Calculated properties

Formula, System, Theory, Remark, Result
the gas-phase dissociative ionization e⁻ + Mo(allyl) → Mo⁺ + allyl + 2 e⁻, -, ωB97M-V//ωB97X-D3(BJ), not checked against measurements, thermochemical threshold at 0 K 8.68 eV
amorphous InGaZnO4 with a low mass density of 4.75 g cm⁻³, "O atom (bonded to 1 In, 1 Ga and 1 Zn at 1.85 to 2.16 Å), quenched, defect-free, sample ID 2", r2SCAN with semicore states, such values missed their lab check; a learned potential made the glass, ¹⁷O NMR quadrupolar coupling parameter C_Q 4.92 MHz